Simulation summary

Formula  Space group  System  Method  Remark  Result
wolframite-type ScNbO4  P2/c  -  r2SCAN  -  minimum first-shell distance around O 1.882 Å; longest center-to-vertex distance in the O coordination polyhedron 2.195 Å
Au2 Lu1 O6 Sc1  P2/m, No. 10  -  r2SCAN  -  minimum first-shell distance around O 1.958 Å; longest center-to-vertex distance in the O coordination polyhedron 2.126 Å
monoclinic AlNbO4  -  uniaxial [010] strain of +1.5%  r2SCAN  doubtful: two programs disagree under PBEsol  minimum first-shell distance around O 1.792 Å
Ca1 O2  C2/c, No. 15  -  r2SCAN  -  minimum first-shell distance around O 1.490 Å; longest center-to-vertex distance in the O coordination polyhedron 1.490 Å